- ordered Al0.75Ga0.25GeSe (R-3m): r²SCAN+D3(BJ) hole effective mass (harmonic mean over directions) 0.212 m₀, relative energy vs. Pm ordering -0.925 meV atom⁻¹
- ordered In0.5Al0.5P (P3m1): SCAN hole effective mass (harmonic mean over directions) 0.331 m₀
- YScO4 (Cm), +1% biaxial strain in the (001) plane, other dimensions held: HSE06 (remark: doubtful) hole effective mass (harmonic mean over directions) 1.858 m₀
- Ag2AuGaF6 (C2/m): GGA-PBEsol (remark: doubtful) hole effective mass (harmonic mean over directions) 2.031 m₀
- PdTe2Br6 (P-1), P = 6 GPa: LDA (remark: doubtful: the gap is so narrow that the bands may be inverted) hole effective mass (harmonic mean over directions) 0.550 m₀
- Cs4CdSc2Cl12 (R-3m), [11-20]–[1-100] shear strain: +3.38%: r²SCAN (remark: doubtful) hole effective mass (harmonic mean over directions) 1.799 m₀
- ZnSn2O5 (C2/c): GGA-PBEsol (remark: doubtful) hole effective mass (harmonic mean over directions) 1.893 m₀
- ordered Ga0.8Al0.2P0.4As0.6 (Imm2): GGA-PBEsol hole effective mass (harmonic mean over directions) 0.168 m₀, shear modulus (VRH average) 45.67 GPa, Young's modulus (Voigt–Reuss–Hill average) 114.1 GPa, isotropic Poisson ratio (VRH) 0.249, Vickers hardness H_V from an empirical formula 6.897 GPa
- Sn2ZrSSe5 (P3m1): HSE06 (remark: doubtful) hole effective mass (harmonic mean over directions) 0.578 m₀
- Ga4Se3S (P63mc): LDA hole effective mass (harmonic mean over directions) 0.265 m₀
- C8H4As2 (P21/c), P = 4 GPa: rVV10 (remark: doubtful: the cell isn't fully relaxed) hole effective mass (harmonic mean over directions) 0.583 m₀
- Lu3NbO7 (Cmcm): r²SCAN hole effective mass (harmonic mean over directions) 3.188 m₀
- NaPbSeF (P4/nmm): r²SCAN (remark: doubtful) hole effective mass (harmonic mean over directions) 0.763 m₀
- ordered Pb3Mo0.5W1.5O9 (R3), keeping the Ba6MoW3O18 lattice: r²SCAN hole effective mass (harmonic mean over directions) 1.056 m₀
- monoclinic benzene (C6H6) (P21/c), P = 2 GPa: r²SCAN+D3(BJ) (remark: doubtful) hole effective mass (harmonic mean over directions) 1.987 m₀
- niobia (Nb2O5) (C2/m), [100]–[010] shear strain: +3.38%: rSCAN hole effective mass (harmonic mean over directions) 1.227 m₀
- LaMoN3 (P21/m), (001) in-plane biaxial strain of -1%: GGA-PBEsol hole effective mass (harmonic mean over directions) 1.236 m₀, ΔE vs. the undeformed cell 2.040 meV atom⁻¹, direction-averaged in-plane stress σ_ip (positive for tension) -1.865 GPa
- CuGaSTe (Cc): LAK hole effective mass (harmonic mean over directions) 0.352 m₀
- Pb3Sn2S3Te2 (R3m): r²SCAN (remark: doubtful) hole effective mass (harmonic mean over directions) 0.091 m₀
- LaLuAl2O6 (Imm2): r²SCAN+rVV10 (remark: doubtful) hole effective mass (harmonic mean over directions) 1.028 m₀
- ScAg3As2O8 (C2/m), (100) in-plane biaxial strain of +0.8%: MS2 (remark: doubtful) hole effective mass (harmonic mean over directions) 3.793 m₀
- C5H8F4N2O (C2/c), (001) in-plane biaxial strain of +0.75%: r²SCAN+rVV10 (remark: doubtful) hole effective mass (harmonic mean over directions) 7.843 m₀
- Li2GeO3 (Imm2): SOGGA hole effective mass (harmonic mean over directions) 2.156 m₀
- barium yttrium niobate (Ba2YNbO6) (Fm-3m), (001) in-plane biaxial strain of +0.8%: r²SCAN (remark: doubtful) hole effective mass (harmonic mean over directions) 1.464 m₀
- trirutile magnesium ditantalate, ε_[110] = -1.5%, uniaxial: GGA-PBEsol hole effective mass (harmonic mean over directions) 1.900 m₀, ΔE vs. the undeformed cell 2.930 meV atom⁻¹, uniaxial stress (tension positive) -5.548 GPa
- C2H12Ga2N2 (P21/c), P = 1.5 GPa: rVV10 (remark: doubtful) hole effective mass (harmonic mean over directions) 2.340 m₀
- KMg3CdP3 (Pmm2): r²SCAN (remark: doubtful) hole effective mass (harmonic mean over directions) 0.644 m₀
- Cs2Te3 (Cmc21): SCAN hole effective mass (harmonic mean over directions) 1.236 m₀
- BTe (Fmm2), [010]–[100] shear strain: +3.38%: HSE06 (remark: doubtful) hole effective mass (harmonic mean over directions) 0.280 m₀
- FrAg2CuTe2 (C2/m): GGA-PBEsol hole effective mass (harmonic mean over directions) 0.468 m₀, shear modulus (VRH average) 6.65 GPa, Young's modulus (Voigt–Reuss–Hill average) 17.10 GPa, isotropic Poisson ratio (VRH) 0.286, v_L (polycrystal) 1.971 km/s
- CaHgPH (P63mc): AK13 hole effective mass (harmonic mean over directions) 2.668 m₀
- LaAuO2 (Pnnm), +0.5% biaxial strain in the (010) plane: HLE17 hole effective mass (harmonic mean over directions) 1.290 m₀